DFT results

ordered Mo0.5W0.5Pd2 (No. 59) / DFT (r2SCAN) / mass per unit volume 13.12 g/cm³ / average nearest-neighbor distance ⟨dNN⟩ 2.729 Å / lattice parameter along the a axis 2.755 Å / b lattice parameter 3.940 Å / lattice parameter c 16.45 Å / average distance from Pd to its 12 nearest neighbors 2.762 Å